Ruddlesden-Popper Sr3Fe2O6 (I4/mmm), (101) surface by r²SCAN+U -> γ_surf 0.9 J/m²